Computed values

DD-PBE0 run on interstitial H in amorphous InGaZnO4 of low density (4.75 g/cm³), 168-atom sample no. 4 (remark: a learned potential made the glass; not checked against measurements) finished: depth of the (+1/-1) level below the conduction band edge with each charge state at its most stable site and only the hydride counted at -1 = 0.17 eV, E_C − ε(+1/-1) with each charge state at its lowest-energy site = 0.35 eV